Calculated properties

strontium metavanadate (SrV2O6) (C2/m, no. 12); HSE06 hybrid DFT; calculated minimum direct band gap: 4.151 eV
ordered Mg0.6Zn0.4Se0.4Te0.6 (Imm2, no. 44); HSE12s; calculated minimum direct band gap: 2.658 eV